hexagonal Co₂Ga₃Ti₃ (P-62m)
functional: BEEF-vdW
ΔHf: -0.46 eV per atom

monoclinic Pt₂S₆SeTeTi₂ (Cm)
functional: PBEsol0
theoretical smallest direct gap: 1.805 eV

LiRuIn2 (Fm-3m)
functional: GAM
electronic density of states near the Fermi level (within about 0.2 eV): 0.546 states/eV per atom
average band velocity magnitude at EF: 5.947 10⁵ m/s

tetragonal CaCuFTe (P4/nmm)
functional: PBEsol
compression modulus: 64 GPa

trigonal Br₆InPbSc (P312)
functional: PBEsol
⟨ε∞⟩: 4.773
static refractive index n(0) averaged over directions: 2.185

orthorhombic B₂CoIr₂Sc (Cccm), -2% biaxial strain in the (010) plane
functional: PBEsol
lowest ω_opt(Γ) (< 0 if imaginary): -79.29 cm-1

orthorhombic CoNi₄ (Immm)
functional: SOGGA
magnetic moment: 0.84 μB per atom

rhombohedral BN₄PSi (R3)
functional: PET-MAD-S 1.6+D3(BJ) (machine-learned potential)
compression modulus: 212 GPa